Calculated properties

Task: estimate the r2SCAN result for Pd3Al7 (Im-3m) (remark: doubtful: it includes the strain energy of another functional's geometry).
Answer: formation energy -0.54 eV atom⁻¹

Task: estimate the r2SCAN+D3(BJ) result for PbSn5C6 (P3m1, no. 156) (remark: doubtful: it includes the strain energy of another functional's geometry).
Answer: formation energy 0.80 eV atom⁻¹

Task: estimate the LAK result for W3TaGeSi7 (Cm, no. 8) (remark: doubtful: it includes the strain energy of another functional's geometry).
Answer: formation energy -0.18 eV atom⁻¹

Measurements on NbN (hexagonal) find a formation enthalpy of -56.8 kcal/mol.
Q: What does PBE give for anti-NiAs-type NbN (remark: doubtful: it includes the strain energy of another functional's geometry)?
A: The formation energy is -1.23 eV atom⁻¹.

Q: What does SevenNet-l3i5 (machine-learned potential) give for B20 CoGe?
A: The formation energy is -0.24 eV atom⁻¹.

Task: estimate the r2SCAN result for Mg3Zn5Te8 (Pmm2, no. 25) (Pmm2 ordered phase, 58% dissimilar pairs).
Answer: formation energy -0.74 eV atom⁻¹

Q: What does PBE+U give for TlCrMn2O6 (P2_1/c, no. 14)?
A: The formation energy is -1.72 eV atom⁻¹.

Task: estimate the LAK result for Li3BiTe3 (R3c, no. 161).
Answer: formation energy -0.73 eV atom⁻¹

Task: estimate the MACE-MPA-0 (machine-learned potential) result for Ni2InSb (P21) (remark: doubtful: it relaxed to a cell whose proportions differ from the given one's by over 8%).
Answer: formation energy -0.04 eV atom⁻¹

Q: What does PBE give for Ti3AgS3 (P6_3/mmc, no. 194) (remark: doubtful: it includes the strain energy of another functional's geometry)?
A: The formation energy is -0.83 eV atom⁻¹.

Q: What does PET-OMAD-S (machine-learned potential) give for ZnSiN2 (P-6m2, no. 187) (remark: doubtful: it includes the strain energy of another functional's geometry)?
A: The formation energy is 0.36 eV atom⁻¹.

Q: What does PBE give for WZrSeTe3 (P3m1) (remark: doubtful: it includes the strain energy of another functional's geometry)?
A: The formation energy is -0.52 eV atom⁻¹.

Q: What does PBE give for MoRh9 (P-6m2, no. 187) (remark: doubtful: it includes the strain energy of another functional's geometry)?
A: The formation energy is 0.01 eV atom⁻¹.

Q: What does vdW-DF-C09 give for GeSnSTe (P4/mmm, no. 123)?
A: The formation energy is -0.28 eV atom⁻¹.

Q: What does rSCAN give for LaLuO3 (P3m1, no. 156) (remark: doubtful: it includes the strain energy of another functional's geometry)?
A: The formation energy is -3.68 eV atom⁻¹.

Q: What does r2SCAN+D3(BJ) give for InAlGaAs3 (Cm, no. 8) (remark: doubtful: it includes the strain energy of another functional's geometry)?
A: The formation energy is -0.43 eV atom⁻¹.